Simulation summary

Crystal; Symmetry; Case; Method; Remark; Surface energy [J m⁻²]
CaBiO2Cl; P2_1/m; (001) surface plane, 14.9 Å film; MACE-MPA-0 (machine-learned potential); -; 0.59
Ti2GaN; R3m; (11-20) surface plane, 4.4 Å film; BEEF-vdW; doubtful: it includes the strain energy of another functional's geometry; 2.06